Within r²SCAN, H substituting for O (next to 1 In and 2 Ta) in wolframite InTaO4 (P2/c) (3.12% H) is found to have a net spin moment of the cell of 1 μB and a largest spin moment on one atom of 0.136 μB.
Within GGA-PBEsol, Hf4ZrSc3Al12 (P1) is found to have a density of states within about 0.4 eV of the Fermi level of 0.652 states/eV per atom and an energy of mixing from HfZrAl3 and HfScAl3 in the C2 structure of 4.873 meV/atom.
MgGa3 (I4/mmm) was studied in GGA-PBEsol, where its density of states within about 0.4 eV of the Fermi level equals 0.360 states/eV per atom.
The neutral Va_Pb defect in a sheet of PbZnTe2 (supercell of 36 atoms) was studied in PBEsol+D3, where its net spin moment of the cell equals 1.943 μB and its largest spin moment on one atom equals 0.445 μB.
SrMg2Rh (R3m) was studied in HSE, where its density of states within about 0.4 eV of the Fermi level equals 0.392 states/eV per atom.
CdZn3S2Te2 (P3m1) was studied in Stillinger-Weber (force field), where its elastic constant C44 equals 28.14 GPa, its Poisson's ratio (Hill average) equals 0.309, its longitudinal speed of sound in a polycrystal equals 4.914 km/s, its transverse speed of sound in a polycrystal equals 2.581 km/s and its elastic Debye temperature equals 292.5 K.
Within r²SCAN, Sn substituting for Ti in Ti2AlC MAX phase (P63/mmc) (1 in 16) is found to have a substitution energy of 3.75 eV.
Mg2Pb2Se3Te (P1) was studied in HSE, where its calculated band gap equals 1.55 eV.
The neutral Zn_Sr defect in SrZnOTe (P63mc) (pure-element reservoirs, 32-atom supercell) was studied in SevenNet-0 (machine-learned potential), where its formation energy equals 3.82 eV.
A freestanding sheet of silicon monoselenide (Cmc21) (3L) was studied in PET-OMAD-S+D3(BJ) (machine-learned potential) (remark: doubtful), where its cleavage energy equals 0.54 J/m².
Within EAM (force field), Pd13Pt2Au18 (P1) (mid pair) is found to have an interaction energy of the pair (negative for attraction) of 0.040 eV.
Within r²SCAN, the (001) surface of BaNiGa2 (Cmcm) (14.1 Å film) is found to have a surface energy of 0.88 J/m².
The Co_Ni defect in Cu3Au-type MnNi3 (site fraction 1/24) was studied in HSE, where its density of states within about 0.4 eV of the Fermi level equals 0.312 states/eV per atom, its spin polarisation near the Fermi level equals -24.86 %, its net spin moment of the cell equals 47.17 μB and its largest spin moment on one atom equals 3.835 μB.
A (11-20)-oriented surface of ScTlGeCl6 (P312) (d_slab = 6.7 Å) was studied in HSE, where its calculated smallest direct gap equals 4.683 eV.
Within HSE, a (10-11)-oriented surface of Li4BaBi2 (R-3m) (d_slab = 12.4 Å) is found to have an ionization potential of 3.38 eV.
The Bi_Sn defect (5-fold site) in SrRh2Sn2 (Cmme) (site fraction 1/12) was studied in r²SCAN, where its lattice constant a equals 6.414 Å, its lattice constant b equals 6.422 Å, its lattice constant c equals 10.83 Å, its mean distance from the doped site to its 5 nearest neighbours equals 2.695 Å and its change in volume per atom equals 0.601 %.